First-principles data

1. InCl3 adsorbed on bare Ir(111), coverage 0.98 per nm², intact: vdW-DF2 (remark: at best metastable, as a reacted form is lower in r2SCAN+rVV10) shortest In(adsorbate)-Ir(surface) bond length 2.67 Å